DFT results

When tetragonal Pt₂RhMn in P4/mmm is calculated with DFT (r2SCAN), the density of states at the Fermi level is 0.76 per eV per atom.